According to r2SCAN, spinel V2GaO4 has a weighted surface energy of the Wulff shape of 1.35 J/m^2, a Wulff shape flatness of 1, an equilibrium crystal shape (ECS) elongation of 1 and a formation energy of a 5 nm nanoparticle of -2.305 eV atom⁻¹.
According to r2SCAN, Ti2Th2La2TlKO12 (#51) has a weighted surface energy of the Wulff shape of 0.28 J/m^2, a proportion of the equilibrium particle surface occupied by the dominant facet type of 74 %, a Wulff shape flatness of 6.57, an equilibrium crystal shape (ECS) elongation of 1, a sphericity of the Wulff shape of 0.55 and a formation energy of a 5 nm nanoparticle of -3.345 eV atom⁻¹.
At the r²SCAN+rVV10 level, BaHg3ZnTe5 (P212121) shows a weighted surface energy of the Wulff shape of 0.35 J/m^2, a proportion of the equilibrium particle surface occupied by the dominant facet type of 28 %, a Wulff shape flatness of 1, an equilibrium crystal shape (ECS) elongation of 1.01, a sphericity of the Wulff shape of 0.94 and a formation energy of a 5 nm nanoparticle of -0.499 eV atom⁻¹.
At the r2SCAN level, ThSiSe (P21/m) shows a weighted surface energy of the Wulff shape of 0.66 J/m^2, a proportion of the equilibrium particle surface occupied by the dominant facet type of 53 %, a Wulff shape flatness of 2.4, an equilibrium crystal shape (ECS) elongation of 1.01, a sphericity of the Wulff shape of 0.80 and a formation energy of a 5 nm nanoparticle of -1.202 eV atom⁻¹.
According to r2SCAN, sodium lanthanum oxide (NaLaO2) (#166) has a weighted surface energy of the Wulff shape of 0.59 J/m^2, a proportion of the equilibrium particle surface occupied by the dominant facet type of 48 %, a Wulff shape flatness of 1.62, an equilibrium crystal shape (ECS) elongation of 1, a sphericity of the Wulff shape of 0.85 and a formation energy of a 5 nm nanoparticle of -2.734 eV atom⁻¹.
At the r²SCAN+rVV10 level, CsK5Mg6F18 (Cmcm) shows a weighted surface energy of the Wulff shape of 0.35 J/m^2, a proportion of the equilibrium particle surface occupied by the dominant facet type of 64 %, a Wulff shape flatness of 3.6, an equilibrium crystal shape (ECS) elongation of 1.01, a sphericity of the Wulff shape of 0.66 and a formation energy of a 5 nm nanoparticle of -3.550 eV atom⁻¹.
At the r2SCAN level, Ta4KBTe4 (#46) shows a weighted surface energy of the Wulff shape of 0.20 J/m^2, a proportion of the equilibrium particle surface occupied by the dominant facet type of 76 %, a Wulff shape flatness of 1.43, an equilibrium crystal shape (ECS) elongation of 4.64 and a formation energy of a 5 nm nanoparticle of -0.624 eV atom⁻¹.
According to r2SCAN, YSF (#198) has a weighted surface energy of the Wulff shape of 0.78 J/m^2, a Wulff shape flatness of 1, an equilibrium crystal shape (ECS) elongation of 1, a sphericity of the Wulff shape of 0.93 and a formation energy of a 5 nm nanoparticle of -3.207 eV atom⁻¹.
At the r²SCAN+U level, LiFe5O8 (P4332) shows a weighted surface energy of the Wulff shape of 1.38 J/m^2, a Wulff shape flatness of 1, an equilibrium crystal shape (ECS) elongation of 1 and a formation energy of a 5 nm nanoparticle of -1.674 eV atom⁻¹.
At the r²SCAN+rVV10 level, BaPdCu (Imma) (remark: with most of the surface rearranged) shows a weighted surface energy of the Wulff shape of 0.64 J/m^2, a proportion of the equilibrium particle surface occupied by the dominant facet type of 24 %, a Wulff shape flatness of 1, an equilibrium crystal shape (ECS) elongation of 1.04, a sphericity of the Wulff shape of 0.96 and a formation energy of a 5 nm nanoparticle of -0.158 eV atom⁻¹.
According to r²SCAN+rVV10, HfGeS (#129) has a weighted surface energy of the Wulff shape of 1.08 J/m^2, a proportion of the equilibrium particle surface occupied by the dominant facet type of 39 %, a Wulff shape flatness of 1.64, an equilibrium crystal shape (ECS) elongation of 1, a sphericity of the Wulff shape of 0.88 and a formation energy of a 5 nm nanoparticle of -1.073 eV atom⁻¹.
At the r2SCAN level, gadolinium bismuth oxide (GdBiO3) (#11) shows a weighted surface energy of the Wulff shape of 0.54 J/m^2, a proportion of the equilibrium particle surface occupied by the dominant facet type of 33 %, a Wulff shape flatness of 1.29, an equilibrium crystal shape (ECS) elongation of 1.23, a sphericity of the Wulff shape of 0.87 and a formation energy of a 5 nm nanoparticle of -2.426 eV atom⁻¹.